Simulation summary

Crystal & Space group & Theory & abs(m$_{spin}$) on W (SOC) [μB] \\
\hline
CsWBr6 & C2/c & r2SCAN+U+rVV10 & 0.74 \\